First-principles data

1. CsMgMnCl$_6$ [C2, No. 5]: r²SCAN+U+rVV10 occupation n_5p per Cs atom 6.0, occupied Cs 5p band center relative to the valence band maximum -6.58 eV, occupation n_3d per Mn atom 5.0, occupied Mn 3d band center relative to the valence band maximum -3.76 eV, occupation n_3p per Cl atom 5.6, occupied Cl 3p band center relative to the valence band maximum -2.02 eV